Formula & Case & Functional & Remark & Vertical transition level for charge +1 to 0 above the VBM of 4H-SiC [eV] & Ionic relaxation energy in charge state 0 after a vertical transition from charge state +1 [eV] & Vertical transition level for charge 0 to +1 above the VBM of 4H-SiC [eV] & Ionic relaxation energy in charge state +1 after a vertical transition from charge state 0 [eV] & Mass-weighted structural difference between the equilibrium geometries in charge states +1 and 0 [amu^½ Å] \\
\hline
Si substituting for C near the SiO$_{2}$/4H-SiC interfaces on the (0001) and (000-1) faces, model 3 & 4H-SiC(000$\bar{1}$) C face against SiO$_{2}$, interface 2, 0.5 Å into the 4H-SiC, 4 Si nearest neighbours & hybrid DFT (HSE06) & one site in one model; includes a wider rearrangement of the stack; not converged with the cell's size; this method missed its lab check & 1.17 & 0.54 & 0.15 & 0.48 & 1.2 \\